DFT results

Zr dopant on the interfacial Ni site of the NiSi(100)/Si(111) contact, 2D concentration of 1.3×10¹⁴ atoms per cm² | DFT-r2SCAN (remark: another sort of site lies lower; the contact is strongly strained; an idealized interface; this method failed its lab check) | energy to transfer the dopant from the NiSi interior to the interface: -1.24 eV
Pt dopant on the interfacial Ti site of the TiSi(010)/Si(110) contact, 2D concentration of 1.59×10¹⁴ atoms per cm² | DFT-r2SCAN (remark: another sort of site lies lower; a nearly equal site gives another shift; the contact is strongly strained; an idealized interface; this method failed its lab check) | energy to transfer the dopant from the TiSi interior to the interface: -0.91 eV
Ge in place of Si at the interface of Er3Si5(0001) on Si(111), 1.3×10¹⁴ per cm² | DFT-r2SCAN (remark: an idealized interface; this method failed its lab check) | ΔE_seg (bulk Si → interface): -0.14 eV | energy to transfer the dopant from the Er3Si5 interior to the interface: -0.01 eV | dopant energy difference (Er3Si5 interior minus Si interior): -0.13 eV | change in n-type Schottky barrier height (doped − undoped): -0.01 eV
S_Ge substitutional impurity at the NiGe(010)∥Ge(001) interface, 2D concentration of 0.78×10¹⁴ atoms per cm² | DFT-r2SCAN (remark: the reference site may not be converged; an idealized interface; this method failed its lab check) | ΔE_seg (bulk Ge → interface): -1.90 eV | energy to transfer the dopant from the NiGe interior to the interface: -0.70 eV
Ge-on-Ga or Ge-on-In substitutional defect at the interface of In0.25Ga0.75As on (001) GaAs, 2D concentration of 0.78×10¹⁴ atoms per cm² | DFT-r2SCAN | energy to transfer the dopant from the GaAs interior to the interface: -0.03 eV | energy to transfer the dopant from the In0.25Ga0.75As interior to the interface: 0.06 eV
N_Si substitutional impurity at the NiSi(212)∥Si(001) interface, 2D concentration of 1.69×10¹⁴ atoms per cm² | DFT-r2SCAN (remark: another sort of site lies lower; the contact is strongly strained; the reference site may not be converged; an idealized interface; this method failed its lab check) | ΔE_seg (bulk Si → interface): -1.34 eV | energy to transfer the dopant from the NiSi interior to the interface: -2.90 eV | dopant energy difference (NiSi interior minus Si interior): 1.57 eV
Cl_i at the SiO2/Si(001) interface (graded interface model), 2D concentration of 0.84×10¹⁴ atoms per cm² | DFT-r2SCAN (remark: another sort of site lies lower; an idealized interface; this method failed its lab check) | ΔE_seg (bulk Si → interface): -1.85 eV | upward shift of the SiO2 band edges relative to silicon caused by the dopant: -0.19 eV
Bi in place of Si at the interface of C54-TiSi2(111) on Si(001), 1.12×10¹⁴ per cm² | DFT-r2SCAN (remark: an idealized interface; this method failed its lab check) | ΔE_seg (bulk Si → interface): -1.05 eV | interface segregation energy relative to bulk C54-TiSi2: -1.79 eV | dopant partitioning energy, C54-TiSi2 relative to Si: 0.74 eV | change in n-type Schottky barrier height (doped − undoped): -0.01 eV
Cu in an interfacial interstitial site of the Si0.5Ge0.5/Si(001) heterostructure, 2D concentration of 0.84×10¹⁴ atoms per cm² | DFT-r2SCAN (remark: another sort of site lies lower; the alloy is an ordered stand-in) | ΔE_seg (bulk Si → interface): 0.00 eV | energy to transfer the dopant from the Si0.5Ge0.5 interior to the interface: -0.26 eV
gold contact on GaAs, Au(001)/GaAs(001), with aluminum on the gallium site at the interface, 2D concentration of 1.56×10¹⁴ atoms per cm² | DFT-r2SCAN (remark: an idealized interface; this method failed its lab check on Si and Ge) | energy to transfer the dopant from the GaAs interior to the interface: -0.14 eV | change in n-type Schottky barrier height (doped − undoped): 0.03 eV
In-on-Al or In-on-Ga substitutional defect at the interface of AlN on (0001) GaN, 2D concentration of 0.71×10¹⁴ atoms per cm² | DFT-r2SCAN | energy to transfer the dopant from the GaN interior to the interface: -0.20 eV | energy to transfer the dopant from the AlN interior to the interface: -0.02 eV | band offset shift (AlN − GaN): -0.04 eV
Si/Si0.75Ge0.25(001) heterojunction with Cl incorporated interstitially at the interface, 2D concentration of 0.83×10¹⁴ atoms per cm² | DFT-r2SCAN (remark: the alloy is an ordered stand-in) | energy to transfer the dopant from the Si0.75Ge0.25 interior to the interface: -0.04 eV | ΔE_seg (bulk Si → interface): -0.06 eV
Al in place of Ga at the interface of InAs on GaSb(001), 1.33×10¹⁴ per cm² | DFT-HSE06 | energy to transfer the dopant from the GaSb interior to the interface: -0.02 eV | band offset shift (InAs − GaSb): -0.01 eV
Ge_Si substitutional impurity at the Ti5Si3(0001)∥Si(111) interface, 2D concentration of 0.65×10¹⁴ atoms per cm² | DFT-r2SCAN (remark: another sort of site lies lower; the contact is strongly strained; an idealized interface; this method failed its lab check) | ΔE_seg (bulk Si → interface): -0.10 eV | energy to transfer the dopant from the Ti5Si3 interior to the interface: -0.13 eV
InAs/GaSb(001) heterostructure with an interfacial Ga atom replaced by Mg, 2D concentration of 1.33×10¹⁴ atoms per cm² | DFT-HSE06 | energy to transfer the dopant from the GaSb interior to the interface: -0.05 eV
SiO2/Si(001):P_Si, interface site, abrupt model, 2D concentration of 0.84×10¹⁴ atoms per cm² | DFT-r2SCAN (remark: an idealized interface; this method failed its lab check) | ΔE_seg (bulk Si → interface): -0.30 eV
N in place of As at the interface of Al0.25Ga0.75As on GaAs(001), 1.56×10¹⁴ per cm² | DFT-HSE06 | energy to transfer the dopant from the GaAs interior to the interface: -0.34 eV | energy to transfer the dopant from the Al0.25Ga0.75As interior to the interface: -0.01 eV | partition energy in Al0.25Ga0.75As relative to GaAs: -0.33 eV | band offset shift (Al0.25Ga0.75As − GaAs): 0.05 eV
C49-TiSi2(010)/Si0.5Ge0.5(001) interface with Ga substituted for Ge or Si, 2D concentration of 1.62×10¹⁴ atoms per cm² | DFT-r2SCAN (remark: a nearly equal site gives another shift; an idealized interface; this method failed its lab check) | energy to transfer the dopant from the Si0.5Ge0.5 interior to the interface: -0.74 eV | interface segregation energy relative to bulk C49-TiSi2: -0.37 eV | partition energy between C49-TiSi2 and Si0.5Ge0.5 (E in C49-TiSi2 minus E in Si0.5Ge0.5): -0.37 eV
Bi in place of Ge or Si at the interface of Ge on Si(111), 1.95×10¹⁴ per cm² | DFT-r2SCAN | ΔE_seg (bulk Si → interface): 0.01 eV | ΔE_seg (bulk Ge → interface): -0.19 eV | E(impurity in Ge) − E(impurity in Si): 0.19 eV
Si/Si0.75Ge0.25(001) heterojunction with Na incorporated interstitially at the interface, 2D concentration of 1.66×10¹⁴ atoms per cm² | DFT-HSE06 (remark: the alloy is an ordered stand-in) | energy to transfer the dopant from the Si0.75Ge0.25 interior to the interface: 0.01 eV | ΔE_seg (bulk Si → interface): -0.15 eV | energy of transfer from bulk Si0.75Ge0.25 to bulk silicon: 0.16 eV
H as an interstitial at the interface of NiGe(001) on Ge(001), 1.03×10¹⁴ per cm² | DFT-r2SCAN (remark: the contact is strongly strained; an idealized interface; this method failed its lab check) | ΔE_seg (bulk Ge → interface): -1.65 eV | energy to transfer the dopant from the NiGe interior to the interface: -0.84 eV | dopant energy difference (NiGe interior minus Ge interior): -0.81 eV
Ge impurity on a mixed (Ga,In) site at the interface between TiN(001) and In0.5Ga0.5As(001), 2D concentration of 0.72×10¹⁴ atoms per cm² | DFT-r2SCAN (remark: an idealized interface; this method failed its lab check on Si and Ge) | energy to transfer the dopant from the In0.5Ga0.5As interior to the interface: -0.36 eV
F as an interstitial at the interface of In0.5Ga0.5As on InP(001), 1.43×10¹⁴ per cm² | DFT-r2SCAN | energy to transfer the dopant from the InP interior to the interface: -0.18 eV | energy to transfer the dopant from the In0.5Ga0.5As interior to the interface: -0.22 eV | partition energy in In0.5Ga0.5As relative to InP: 0.04 eV
Ag(111) contact on Si(111) with interfacial Si replaced by C, 2D concentration of 1.95×10¹⁴ atoms per cm² | DFT-HSE06 (remark: an idealized interface; the same calculation in r2SCAN failed its lab check) | ΔE_seg (bulk Si → interface): -0.16 eV | change in n-type Schottky barrier height (doped − undoped): -0.08 eV